When a C vacancy (charge -2; 6.4 Å into the 4H-SiC from the interface at the Si face (0001) of 4H-SiC; nearest its centre are Si at 1.2 Å, Si at 1.9 Å and Si at 1.9 Å) in a stack of 4H-SiC slab with SiO2-covered polar surfaces is calculated with PBEsol on HSE06 geometries (remark: atoms' shifts narrowly missed their lab check; one small model of the interface), the initial-state Si 2p binding-energy shift caused by the defect (one atom 1.2 Å from the defect's centre) is -0.83 eV, the initial-state Si 2p binding-energy shift caused by the defect (mean over 3 atoms 1.9 Å from the defect's centre) is -1.24 eV, the initial-state C 1s binding-energy shift caused by the defect (one atom 3.0 Å from the defect's centre, the 3rd highest in value of 3 sorts there) is -1.04 eV, the initial-state C 1s binding-energy shift caused by the defect (mean over 2 atoms 3.0 Å from the defect's centre, the 2nd highest in value of 3 sorts there) is -0.94 eV, the initial-state C 1s binding-energy shift caused by the defect (mean over 3 atoms 3.0 Å from the defect's centre, the highest in value of 3 sorts there) is -0.47 eV and the initial-state C 1s binding-energy shift caused by the defect (one atom 3.1 Å from the defect's centre) is -0.86 eV.
We ran PBEsol on HSE06 geometries on an N vacancy (charge -1; 1.2 Å into the amorphous Si3N4 from the interface; nearest its centre are Si at 1.6 Å, Si at 1.7 Å and Si at 2.1 Å) in a stack of Si3N4/Si(111) stack (remark: atoms' shifts narrowly missed their lab check; one small model of the interface) and found that its initial-state Si 2p binding-energy shift caused by the defect (one atom 1.6 Å from the defect's centre) is -0.57 eV, its initial-state Si 2p binding-energy shift caused by the defect (one atom 1.7 Å from the defect's centre) is -0.06 eV, its initial-state Si 2p binding-energy shift caused by the defect (one atom 2.1 Å from the defect's centre) is -1.10 eV, its initial-state N 1s binding-energy shift caused by the defect (one atom 2.6 Å from the defect's centre) is 0.09 eV, its initial-state N 1s binding-energy shift caused by the defect (one atom 2.8 Å from the defect's centre) is -0.26 eV and its initial-state Si 2p binding-energy shift caused by the defect (one atom 2.8 Å from the defect's centre) is -0.25 eV.
When an O dangling bond (backed by one Si) with Cl in place of the O (charge 0; 5.5 Å into the amorphous SiO2 from the interface; nearest its centre are Cl at 0.0 Å, Si at 2.0 Å and O at 2.9 Å) in a stack of SiO2 on Si(001) (model 3) is calculated with PBEsol on HSE06 geometries (remark: atoms' shifts narrowly missed their lab check; one small model of the interface), the initial-state Si 2p binding-energy shift caused by the defect (one atom 3.9 Å from the defect's centre) is -0.20 eV, the initial-state O 1s binding-energy shift caused by the defect (one atom 3.9 Å from the defect's centre) is 0.00 eV and the initial-state O 1s binding-energy shift caused by the defect (one atom 4.0 Å from the defect's centre) is 0.05 eV.